First-principles data

We ran WC on the (110) surface of Be2SeTe (space group I-42d) (11.4 Å film) and found that its ionization potential is 5.72 eV. When the (010) surface plane of Pb2CdSe2Te (space group Immm) (film 6.1 angstroms in thickness) is calculated with r²SCAN, the ionization potential is 4.65 eV.